DFT results

hydroxyl-terminated beta-Ga2O3 (010) surface carrying 5.8 OH/nm² at terminal sites and 5.8 OH/nm² at bridging sites, surface Ga atom (bonded to 5 O, and to O of the adsorbate; 1.8 Å below the adsorbate-free surface's top heavy atom) beside the adsorbed product of the step O-GaMe2* + N2O → O-GaMe(OMe)* + N2 (earlier: GaMe3 binds at O-H and loses Me as CH4), coverage 0.73 per nm²; r²SCAN+rVV10 (remark: the product may have lower forms); Ga-O bond length (min): 1.89 Å; largest bonded Ga–O distance: 2.08 Å; bond length between surface Ga and adsorbate O: 2.13 Å